Simulation summary

Compound & System & Functional & Remark & ¹⁷O NMR quadrupolar coupling parameter C_Q [MHz] & Asymmetry parameter of the nuclear quadrupole interaction \\
\hline
amorphous InGaZnO4 (cooled at 270 K/ps) & O atom (of a hydroxyl; neighbours Ga at 1.88 Å (which has 4 O), In at 2.24 Å (6 O), Zn at 2.25 Å (5 O); H at 1.001 Å; 1.0 Å from the defect) at interstitial H (charge +1; as a hydroxyl; nearest metals Ga at 2.3 Å, Ga at 2.7 Å, Zn at 2.7 Å, In at 2.8 Å and Zn at 3.0 Å) & r²SCAN & such values missed their lab check; a learned potential made the glass; the sign means little, as η is near 1 & 4.70 & 0.95 \\